Calculated properties

formula, case, functional, remark, vertical distance between the outermost film cations and the electrode's surface plane [Å], first-layer buckling of the electrode [Å], net Bader charge on the half of the electrode adjacent to the interface [e/nm²], mean QTAIM charge of the outermost O atoms in the film [e], max. height of film O above the film's terminating cation layer [Å]
a shorted capacitor of polar (Pca21) Hf0.5Zr0.5O2 (001) between N-ended TiN(111) electrodes, "8 cation planes thick, ordered alloy, rock-salt TiN strained to fit the film, abrupt single-domain model, polarization counted from cubic fluorite, with 1/2 O removed for each outermost cation at its top interface, polarized away from the top interface, at the interface that the polarization points away from", r2SCAN+rVV10, not checked against measurements, 2.10, 0.23, -2.89, -1.06, 1.09